Within r2SCAN+rVV10, NiAlTe in #160 is found to have a resistivity–mean free path product along the worst axis of 69.2 ×10⁻¹⁶ Ω m².
Within r2SCAN, La2GaAl3 in #69 is found to have a resistivity–mean free path product along the worst axis of 26.8 ×10⁻¹⁶ Ω m².
Within r2SCAN, LaYPtAu in #38 is found to have a resistivity–mean free path product along the worst axis of 21.9 ×10⁻¹⁶ Ω m².
YMn2Se4 in #63 was studied in r2SCAN, where its resistivity–mean free path product along the worst axis equals 59.2 ×10⁻¹⁶ Ω m² and its current spin polarisation P equals 100 %.
Within r2SCAN+U, BiMnCr2O8 in Cmmm is found to have a resistivity–mean free path product along the worst axis of 270 ×10⁻¹⁶ Ω m² and a current spin polarisation P of 100 %.
Within r2SCAN, Mg4TaPd15 in P4/mmm is found to have a resistivity–mean free path product along the worst axis of 22.3 ×10⁻¹⁶ Ω m².
Within r2SCAN, La2MgAg4Zn3 in P-4m2 is found to have a resistivity–mean free path product along the worst axis of 13.9 ×10⁻¹⁶ Ω m².
Y2GeSb in #63 was studied in r2SCAN+rVV10, where its resistivity–mean free path product along the worst axis equals 81.8 ×10⁻¹⁶ Ω m².